DFT results

β-Si3N4(10-10) with 4.5 NH2 and 4.5 NH per nm², band of the bend of NH bonded to two Si (mixed with the antisymmetric Si-N stretch of NH bonded to two Si; 6 modes per cell), 1.3 nm² cell
functional: r2SCAN+rVV10
remark: such values missed their lab check in r2SCAN+rVV10
intensity-weighted band center in the harmonic approximation: 1169 cm^-1
harmonic wavenumber with deuterium substituted for hydrogen: 975 cm^-1

amorphous Ta2O5 with 4.7 OH per nm², reaction O-H* + HfI4 → O-HfI3* + HI, 1.27 nm² cell
functional: rev-vdW-DF2//r2SCAN+rVV10
remark: r2SCAN+rVV10 missed its lab check on barriers; includes a surface proton's move; one patch of a glass that a learned potential made; the slab has a lower form
energy barrier with respect to the adsorbed state: 0.85 eV

C_Ni defect at a site 3.4 Å under the (100) surface of ferromagnetically ordered Ni, C relaxes off the site
functional: rev-vdW-DF2
C z-coordinate relative to the top atoms of the clean slab (positive towards vacuum): -3.43 Å
off-centre displacement of the carbon atom: 1.63 Å
closest carbon–nickel contact distance: 1.82 Å
C Bader charge: -0.60 e
change in the slab's magnetic moment: -2.9 μB
maximum host-atom displacement: 0.09 Å

hydroxylated α-Al2O3(0001), with 15.3 bridging OH per nm², band of the Si-O stretch of O bonded to two Al and Si (mixed with the skeletal bend at Si bonded to three C and O; one mode per cell) at the reacting site after the step O-H* + SiMe3(NMe2) → O-SiMe3* + HNMe2, 1.4 nm² cell
functional: r2SCAN+rVV10
remark: the product may have lower forms
mean bond length ⟨r⟩ of the stretching bonds: 1.658 Å
Cartesian interatomic force constant along the bond: 21.4 eV/Å²
portion of the band attributable to the stated motion: 48 %